Calculated properties

isolated Bi adatom at a close-packed step edge of Nb(110) | DFT (PBEsol) | E(step foot) − E(terrace): -0.864 eV
amorphous InGaZnO4 (cooled at 3 K/ps), metal atom (of those within 4 Å) whose 1s level changes most at an O vacancy (charge +2) | HSE06 ΔSCF on r2SCAN geometries (remark: not checked against measurements; a learned potential made the glass; without the cell's charged background, about 0.2 eV higher per unit of positive charge; some sites include a lasting rearrangement of the glass) | mean shift in Zn 2p core-electron binding energy (ΔCEBE) across 12 sites where the atom is zinc, measured from that element's average in the defect-free film: 0.73 eV | min. ΔBE(Zn 2p) (12 Zn sites, vs. mean Zn BE of the defect-free film): 0.24 eV | highest zinc 2p binding-energy shift among the 12 sites occupied by zinc, with that element's mean in the defect-free film taken as zero: 1.26 eV | site-averaged Zn 2p CLS in 4-fold oxygen coordination (8 sites, site BE minus mean Zn BE in the defect-free film): 0.55 eV
clean Al(110) + 8.9 O/nm², recoil ejection of Al from the surface, Al kicked along the outward surface normal with 15.51 eV, bonded by 2 Al-Al and 4 Al-O bonds, 0.49 Å beneath the topmost atom, 0.90 nm² supercell, T = 0 K, single trajectory | r2SCAN molecular dynamics | mag. moment on the Al (atomic spheres, 5.2 fs): 0.00 μ_B | mag. moment on the Al (atomic spheres, 10.76 fs): 0.18 μ_B | mag. moment on the Al (atomic spheres, 15.73 fs): 0.22 μ_B | mag. moment on the Al (atomic spheres, 22.37 fs): 0.00 μ_B | mag. moment on the Al (atomic spheres, 29.88 fs): 0.00 μ_B | mag. moment on the Al (atomic spheres, 36.9 fs): 0.00 μ_B
gaseous Ir(SiH3)(CO)3, name: tricarbonyl(silyl)iridium | G0W0@ωB97X-D3(BJ)//ωB97X-D3(BJ) (remark: not checked against measurements) | ionisation energy of occupied level 7, counted from the highest, degenerate levels grouped: 12.2 eV | ionisation energy of occupied level 8, counted from the highest, degenerate levels grouped: 15.3 eV | ionisation energy of occupied level 9, counted from the highest, degenerate levels grouped: 16.3 eV | ionisation energy of occupied level 10, counted from the highest, degenerate levels grouped: 16.5 eV | ionisation energy of occupied level 11, counted from the highest, degenerate levels grouped: 16.9 eV | ionisation energy of occupied level 12, counted from the highest, degenerate levels grouped: 17.4 eV
Hf0.5Zr0.5O2 + 3.12 at.% Be (cation basis), orthorhombic Pbca, antipolar, with 1.56% of O sites empty to balance the dopant charge, lattice-matched to the polar phase's (001) plane under +2% biaxial strain, own minimum-energy orientation, cation disorder from a single Zr16Hf15BeO63 SQS | HSE06 on r2SCAN+rVV10 geometries (remark: not checked against measurements) | relative energy with respect to the ferroelectric Pca2_1 film: -10.4 meV per formula unit
indium zinc oxide (amorphous, 2 In per 1 Zn), In atom (bonded to 5 O; 2.94 Å from the defect) at an O vacancy (charge +2; the missing O was bonded to 4 In; nearest metals In at 2.4 Å, In at 2.4 Å, In at 2.7 Å, In at 2.9 Å and Zn at 3.6 Å) | r2SCAN meta-GGA (remark: such values missed their lab check, which had only other elements; a learned potential made the glass) | ¹¹⁵In NQCC (C_Q): 443 MHz | electric field gradient asymmetry parameter: 0.61
monoclinic zirconia in No. 14, Nb substitutional on Zr (NbZr), charge -1, spin 1, about C1 symmetry, nucleus: O with 3 Zr at 2.13 to 2.24 Å and 1 Nb at 2.21 Å, 2.21 Å from the atom with the most spin | HSE06 hybrid DFT | oxygen-17 hyperfine interaction tensor eigenvalue closest to zero: 1.44 MHz | oxygen-17 hyperfine interaction tensor eigenvalue with the middle absolute value: -3.83 MHz | largest-magnitude principal value of the ¹⁷O hyperfine tensor: 4.34 MHz | core contribution to the ¹⁷O Fermi contact term: 1.01 MHz
BN in F-43m, C on N's site next to C on N's site, in its lowest form at each charge | r2SCAN meta-GGA (remark: not checked against measurements) | relaxation volume (charge state +1, electron reservoir at the VBM): 4.1 Å3 | relaxation volume in charge state +1 with the Fermi level at the conduction band minimum: 4.6 Å3 | min. slope of formation energy vs. (001) biaxial tensile strain across orientational variants of the defect, q = +1, EF = VBM: -193 meV/% | maximum dE_f/dε over defect orientations for biaxial tensile strain in the (001) plane, q = +1, EF at the VBM: -84 meV/% | lowest slope of formation energy vs. tensile strain among defect orientations, uniaxial stress along [110], charge +1, Fermi level at the valence band maximum: -128 meV/% | max. dE_f/dε over orientations (uniaxial stress ∥ [110], tensile ε > 0, q = +1, EF = E_VBM): 43 meV/%
rhombohedral yttrium oxyfluoride in No. 166, Pt substitutional on Y (PtY) | r2SCAN with HSE06 band edges | 0–0 transition energy for hole capture starting from charge state -3: 4.49 eV | lattice relaxation energy for hole capture by the -3 charge state: 1.68 eV | average vibrational quantum for hole capture by a center of charge -3: 36 meV | lower bound on the HR factor for hole capture at charge -3: 46.1 | ΔEb (classical, nonradiative hole capture, q = -3): 1.17 eV | PL FWHM (300 K, hole capture, initial charge -3): 0.75 eV
reconstructed F-terminated a-Al2O3 surface, recoil ejection of F from the surface, PKA: F with 2 F–Al bonds to the surface, depth from topmost atom: 1.58 Å, direction: outward normal, cell: 1.11 nm², temperature: 0 K | r2SCAN meta-GGA (remark: not checked against measurements; a learned potential made the glass) | unrelaxed removal energy of neutral F (all atoms fixed): 7.66 eV
*RhCl(CO)2 → *RhCl(CO) + *CO on Rh(211) (CO precoverage 7.5 nm⁻²), surface cell area 1.07 nm² | r2SCAN+rVV10//rev-vdW-DF2 (remark: the same calculation in rev-vdW-DF2 missed its lab check on clean surfaces' barriers; the saddle has no imaginary mode on a rigid slab; any barrier to entering the layer is left out; the saddle is mainly another motion than the bond's breaking; the slab's lower magnetic state isn't used) | apparent activation energy relative to the gas-phase reactant: -3.94 eV
rutile SnO2 in P42/mnm, Cr on Sn's site, charge +2, spin 1, about C2v symmetry, nucleus: Sn with 6 O at 2.05 to 2.13 Å, 3.16 Å from the atom with the most spin, mean of 2 alike | PBEsol on HSE06 geometries (remark: the isotropic part lacks core polarization) | isotropic component of the tin-119 hyperfine tensor: -390 MHz | anisotropic ¹¹⁹Sn hyperfine coupling constant b (A∥ = a + 2b): -7.24 MHz
α-cristobalite SiO2(101) with 4.9 single silanols per nm², etch step (*CH2)2(*O)SiF + HF(g) + NH3(g) → (*CH2)(*O)SiF2 + *CH3 + NH3(g) (HF breaking the Si-C back bond, with NH3 as the proton's relay; CH2 in place of two of the site's O neighbours), 1.63 nm² cell | rev-vdW-DF2//r2SCAN+rVV10 (remark: r2SCAN+rVV10 missed its lab check on barriers; a higher saddle may lie on the way; the saddle covers only a later part of the step; the saddle covers only part of the step) | reverse barrier height referenced to the adsorbed products: 1.50 eV
Ir at the coincidence interface of Mo(001) with TiN(001), substituting for Mo 3.1 Å from the interface plane, one solute atom per 0.79 nm², matched at 8:9 surface cells, rotated by 45°, TiN strained by -0.7% and -0.7% | r2SCAN meta-GGA (remark: not checked against measurements; an idealized interface, with no sites tried inside the TiN) | segregation energy relative to a substitutional site in bulk Mo (negative = favorable segregation): -1.30 eV
cuprite cuprous oxide, Cl–Cl complex (ClO–ClO), net charge -2 e | r2SCAN meta-GGA (remark: such values missed their lab check, which had only other elements) | initial-state ΔBE(Cu 2p) vs. defect-free crystal (single atom at r = 3.4 Å from defect center): -1.02 eV | initial-state Cu 2p core-level binding-energy shift relative to the perfect crystal (single atom 3.9 Å from the defect center, lower value of the 2 inequivalent sites at that distance): -1.24 eV | Cu 2p BE(defective) − BE(pristine), initial state only, single atom, higher-valued of 2 kinds of site at 3.9 Å from the defect centre: -0.48 eV | initial-state ΔBE(Cu 2p) vs. defect-free crystal (single atom at r = 4.1 Å from defect center): -1.37 eV | initial-state ΔBE(Cu 2p) vs. defect-free crystal (single atom at r = 4.7 Å from defect center): -1.22 eV | initial-state Cu 2p core-level binding-energy shift relative to the perfect crystal (single atom 4.8 Å from the defect center, lower value of the 2 inequivalent sites at that distance): -1.29 eV
amorphous In-Ga oxide (In:Ga = 1:1), O atom (bonded to 2 In and 1 Ga at 1.84 to 2.24 Å), defect-free, quenched sample 8 | r2SCAN with semicore states (remark: such values missed their lab check; a learned potential made the glass; the sign means little, as η is near 1) | ¹⁷O quadrupolar coupling constant C_Q: 4.64 MHz
Ga7AlAs8 in F-43m, Ba on Ga's site, an ordered alloy, on the 24g site with 4 As neighbours at a mean 2.46 Å | HSE06 hybrid DFT (remark: not converged with the cell's size; spin-orbit coupling matters here, and is left out; not checked against measurements) | trap level Et − Ev (0/+1): 0.43 eV | trap depth Ec − Et (0/+1): 1.06 eV
lone Ni adatom on pristine Si(100) (asymmetric dimers, p(2×2) periodicity), no chemical reaction with the support | r2SCAN+rVV10 (remark: this method missed its lab check; may include a change of the surface itself; an atom lies within the surface) | energy released on adsorbing a free atom from vacuum (positive if exothermic): 5.35 eV
gaseous Ca(O2CH)2, name: bis(formato)calcium | binary-encounter-Bethe (BEB) theory on Hartree-Fock orbitals with an ωB97M-V threshold (remark: this method missed its lab check) | peak electron-impact total ionization cross section (TICS): 11.0 Å²
bare (111)-oriented iridium surface, adsorbed product of the step NMe2* → MeN=CH2* + H* (earlier: NMe2 is adsorbed alone), adsorption density 0.98 nm⁻² | r2SCAN on r2SCAN+rVV10 geometries (remark: the product may have lower forms) | Φ (with adsorbate): 4.74 eV
AlN(0001)-2x2 (N adatoms, otherwise H-covered), reaction OH* + H* → H2O(g) (recombinative desorption) at an adatom and the nearest rest atom (N-H and Al-OH), 1.00 nm² surface cell | RPBE//r2SCAN+rVV10 (remark: r2SCAN+rVV10 missed its lab check on barriers; other bonds change too; the saddle may be that of another motion) | Eb,rev referenced to the adsorbed products: 1.11 eV | ΔE‡_overall, largest rise from any state to a subsequent one, desorption step included: 3.64 eV
interstitial O near the interface of amorphous HfO2 on amorphous In2O3, 1.4 Å into the amorphous In2O3 from interface 1, bonded to 2 In + 1 O at charge +2, bonded to 4 In at charge -2, Fermi level at the VBM of amorphous In2O3, against O2 molecules | HSE06 hybrid DFT (remark: one site in one model; its depth differs with its charge; not checked against measurements) | formation energy (q = +1): -0.15 eV
Si-terminated TiSi(210) slab with CH3CH2CH2CH2 adsorbed (bulk axes b < c < a) | r2SCAN+rVV10//rev-vdW-DF2 (remark: the same calculation in rev-vdW-DF2 missed its lab check) | formation energy ΔEf with respect to gaseous CH4 and H2: 2.39 eV
alpha-Ti in P63/mmc, Rh on Ti's site | DFT (PBEsol) (remark: this method missed its lab check) | relaxation volume ΔV_rel: -5.3 Å3 | rate of change of formation energy with (001) in-plane biaxial tensile strain: 32 meV/% | dE_f/dε (uniaxial stress ∥ [100], tensile ε > 0): 9 meV/%
PbGeSSe monolayer of the SnS structure type whose top side carries Ge and S and whose bottom side carries Pb and Se, in a form that is relaxed from a start with the two planes slid opposite ways, and the metals close together between the chalcogens, on the polar form's lattice | r2SCAN+rVV10 (remark: not checked against measurements) | energy referenced to the polar state: 202.63 meV per 4-atom cell
aqueous cleavage of the Si-C bond of Si(OH)2F-CH2SiH3 (a cluster model of SiC or SiCO) by water (helped by ethylenediamine), 3 additional explicit waters, etchant concentration 1 mol/L, associative mechanism, alternative to the lowest-energy path located | PBE0-D3(BJ)/SMD//B3LYP-D4 (remark: this method missed its lab check) | overall free-energy barrier ΔG‡ (25 °C, largest climb from the reactants or any earlier minimum): 119.0 kJ/mol
an extra Ag atom in amorphous Si4O5N2, charge 0, mean over cells | r2SCAN meta-GGA (remark: a learned potential made the glass; charge or spin leaves the guest in some cells) | Bader charge on the silver (Ag) atom at the migration transition state: 0.43 e | total spin magnetic moment at the top of the migration barrier: 1 μ_B | Ag nearest-neighbor distance at the top of the migration barrier: 2.25 angstrom | host strain energy at the saddle point of the hop: 1.58 eV
amorphous Al2O3 on amorphous InGaZn4O7, O atom (bonded to 3 Al at 1.88 to 1.95 Å and 1 Zn at 2.22 Å; 5.1 Å from the defect's centre; 0.6 Å into the amorphous Al2O3 from the interface) at an O vacancy (charge 0; 1.0 Å into the amorphous InGaZn4O7 from the interface) in a stack | HSE06 ΔSCF (remark: atoms' shifts narrowly missed their lab check; one small model of the interface; includes a wider rearrangement of the stack; atoms move off their sites) | O 1s BE shift vs. the same atom without the defect: 1.36 eV
amorphous In-Ga-Zn oxide (In:Ga:Zn = 2:1:2), O atom (bonded to 1 In and 2 Ga; 3.43 Å from the defect) at an O vacancy (charge +2; the missing O was bonded to 2 In and 1 Ga; nearest metals Ga at 2.0 Å, In at 2.4 Å, In at 2.4 Å, Zn at 3.1 Å and Ga at 3.3 Å) | r2SCAN meta-GGA (remark: such values missed their lab check; a learned potential made the glass) | ¹⁷O quadrupolar coupling constant C_Q: 5.13 MHz | electric field gradient asymmetry parameter: 0.27
surface decomposition of AlFI* to AlF* + I* on the Al termination of NiAl(100) | harmonic transition-state theory on rev-vdW-DF2 (remark: this method missed its lab check on barriers; the saddle is mainly another motion than the bond's breaking) | log10 of the forward rate constant in s⁻¹ at 200 °C: 12.0 | log10 of the forward rate constant in s⁻¹ at 300 °C: 12.1 | log10 of the forward rate constant in s⁻¹ at 400 °C: 12.1 | base-10 logarithm of the per-site reverse rate constant in s⁻¹ at 300 °C and unit coverages: 6.7
6-layer WS2 with the layer registry AbA/BcB/AbA/CaC/BcB/CaC, stacking order: bottom → top, anions: uppercase | DFT-LDA (remark: not checked against measurements) | VBM relative to the vacuum level above: -5.181 eV | conduction-band minimum (CBM) measured from the upper-surface vacuum level: -4.321 eV
amorphous In-Ga-Zn oxide (In:Ga:Zn = 4:1:1), O atom (bonded to 2 In and 2 Zn; 3.41 Å from the defect) at an O vacancy with one H 4.2 Å away (charge -1; as H on metal; the missing O was bonded to 1 In and 2 Ga; the metals nearest to the vacant site are Zn at 1.7 Å, In at 1.8 Å, In at 2.3 Å, In at 2.4 Å and Ga at 3.5 Å) | r2SCAN meta-GGA (remark: such values missed their lab check; a learned potential made the glass; metals trap two of the electrons, and in HSE06 such forms are almost never as stable as charge +1) | ¹⁷O quadrupolar coupling constant C_Q: 2.64 MHz | electric field gradient asymmetry parameter: 0.56